NiSi (nickel silicide) [Pnma], (1 0 0) surface, MnP-type structure, axes b < a < c, 15.3 Å slab, cut between atomic planes 0.87 Å apart, with Ni outermost on one side and Si on the other, reconstructed in a cell of 5.56 × 6.69 Å, on the side cut with Si outermost, for the Si atom 0.14 Å below the outermost atom
functional: r2SCAN meta-GGA
remark: r2SCAN probably overstates the clean faces' magnetism
Bader charge: 0.25 e
d_min(Si-Ni): 2.315 Å

PtAl2 intermetallic [Fm-3m], (1 0 0) surface, fluorite-type structure, 17.7 Å slab, with a stepped cut in a cell of 4.17 × 8.34 Å, on one of the slab's two faces, for the Al atom 0.70 Å below the outermost atom
functional: r2SCAN meta-GGA
Bader charge: 1.36 e
d_min(Al-Pt): 2.789 Å

RhAl intermetallic [Pm-3m], (1 1 1) surface, 15.5 Å thick slab, stepped cut, 4.21 × 7.29 Å surface cell, topmost Rh atom
functional: r2SCAN meta-GGA
Bader charge: -1.54 e
d_min(Rh-Al): 2.372 Å

NiAl [Pm-3m], (111) surface, 16.5 Å slab, with a stepped cut in a cell of 4.05 × 7.01 Å, for the Ni atom 1.33 Å below the outermost atom
functional: r2SCAN meta-GGA
Bader charge: -1.53 e
d_min(Ni-Al): 2.471 Å

PbTe (lead telluride) [Fm-3m], (1 1 0) surface, 16.2 Å thick slab, stepped cleavage, 6.54 × 9.24 Å surface cell, Pb atom 2.24 Å below the topmost atom
functional: r2SCAN meta-GGA
Bader charge: 0.74 e
d_min(Pb-Te): 3.081 Å

ZnS (zinc sulfide) [F-43m], (1 1 1) surface, 18.7 Å slab with stepped termination, surface cell a = 7.63 Å, b = 7.63 Å, γ = 60°, one of its two surfaces, outermost Zn site
functional: r2SCAN meta-GGA
remark: may depend on the slab's thickness
QTAIM charge (lower of the 2 different values it takes): 0.88 e
Bader charge (higher of 2 distinct values): 0.94 e
shorter of the 2 distinct Zn–S nearest-neighbour distances: 2.225 Å
longer of the 2 distinct Zn–S nearest-neighbour distances: 2.275 Å

TaC (tantalum carbide) [Fm-3m], (1 1 1) surface, one face of a slab cut with steps, 15.5 Å thick, lateral cell 6.31 by 6.31 Å, included angle 60°, C lying 2.31 Å under that face's outermost atom
functional: r2SCAN meta-GGA
Bader charge: -1.72 e
d_min(C-Ta): 2.078 Å

Si [Fd-3m], (2 1 0) surface, 18.2 Å slab, with a stepped cut in a cell of 6.66 × 10.18 Å at 103°, for the Si atom 0.31 Å below the outermost atom
functional: r2SCAN meta-GGA
Bader charge: 0.22 e
minimum Si-Si distance: 2.281 Å